Simulation summary

crystal, functional, remark, result
Sb2Se3(100) (Pnma) with a Sb2S3(100) (Pnma) overlayer, r2SCAN+rVV10 with HSE06 band edges, -, valence offset (film less substrate) -0.27 eV; conduction offset (film less substrate) 0.17 eV
SnS(100) (Pnma) covered by RuTe2(111) (Pa-3), r2SCAN+rVV10, -, work of separation 0.49 J/m²; shortest distance across 2.98 Å; interface dipole 0.61 eV
dilute alloy of P in Au, r2SCAN, -, slope of the stacking-fault energy -2.998 mJ/m² per at.%; stacking-fault energy of the pure metal 32.428 mJ/m²; volume added per dissolved atom 2.147 Å³
Fddd TiSi2(111) on P31c Si3N4(10-10), r2SCAN+rVV10, this method failed a lab check: work of separation, work of separation 2.00 J/m²
"amorphous Al2O3/largely disordered Sr interface, with 2 O/nm² at the interface", r2SCAN with HSE06 band edges, a learned potential made the glass; doubtful, hole barrier 5.316 eV
AgCd2GaS4(010) (Pmn21) covered by Cs(110) (Im-3m), r2SCAN+rVV10, -, shortest distance across 3.33 Å; interface dipole -1.89 eV
ScZn12–4H-SiC(000-1) interface, r2SCAN with HSE06 band edges, this method failed its lab check, electron barrier 1.86 eV; hole barrier 1.28 eV
InSe(0001) (P63/mmc) covered by BaF2(111) (Fm-3m), r2SCAN+rVV10, -, work of separation 0.22 J/m²; shortest distance across 3.08 Å; interface dipole -0.24 eV
Pnma LaYO3(001) on F-43m ZnTe(110), r2SCAN+rVV10, -, work of separation 1.22 J/m²; shortest distance across 1.94 Å; interface dipole -1.61 eV
Fm-3m VN(100) on F-43m BAs(110), r2SCAN+rVV10 with HSE06 band edges, this method failed a lab check: a barrier's change between two metals on one substrate, electron barrier 1.59 eV; hole barrier 0.16 eV
InPO4(011) (Cmcm) covered by ZrMo2(100) (Fd-3m), r2SCAN+rVV10, this method failed a lab check: work of separation, work of separation 2.87 J/m²
CoSn2–H-terminated diamond(100) interface, r2SCAN with HSE06 band edges, this method failed its lab check, electron barrier 4.94 eV; hole barrier 0.35 eV